First-principles data

Cr1 Hf2 Pd1 (Fm$\bar{3}$m, No. 225); PET-OMat-S (machine-learned potential); G$_{H}$ 47.31 GPa; Hill Young's modulus E$_{H}$ 128.6 GPa; elastic modulus C$_{11}$ 211.1 GPa; elastic modulus C$_{12}$ 122.0 GPa; elastic modulus C$_{44}$ 49.21 GPa; ν$_{VRH}$ 0.359